First-principles data

ordered Sn$_{0.5}$Ge$_{0.5}$ in P6$_{3}$mc, #186 / PET-OMat-S (machine-learned potential) / energy relative to the I$\bar{4}$m2 phase: -129.8 meV atom⁻¹